1. Ca₂BaSe₃ (P-3m1, No. 164): r2SCAN+rVV10 effective mass of holes in the a–b plane 0.85 m_e, m*h,∥c 0.55 m_e
2. In₂AcLaSe₄ (P2/m, No. 10): r2SCAN+rVV10 out-of-plane hole effective mass (⊥ ab) 0.20 m_e, hole effective mass along b 0.40 m_e, mh* (∥ a) 0.42 m_e